Computed values

- amorphous InGaZnO4 (a-InGaZnO4), O atom (neighbours Ga at 1.86 Å (which has 4 O), Zn at 2.07 Å (4 O), Ga at 2.18 Å (5 O), In at 2.27 Å (5 O); 2.53 Å from the defect) at an O vacancy (charge +1; the missing O was bonded to 1 In, 1 Ga and 1 Zn; nearest metals Ga at 1.8 Å, In at 2.1 Å, Zn at 2.7 Å, Zn at 3.0 Å and Ga at 3.4 Å): LAK on r2SCAN geometries (remark: not checked against measurements; a learned potential made the glass; this form is never the stable one in HSE06) one-third of the trace of the ¹⁷O hyperfine tensor -103 MHz, smallest-magnitude principal component of the oxygen-17 hyperfine interaction -91.0 MHz, ¹⁷O HFC tensor principal value of intermediate magnitude -91.0 MHz, principal ¹⁷O hyperfine coupling constant of largest magnitude -128 MHz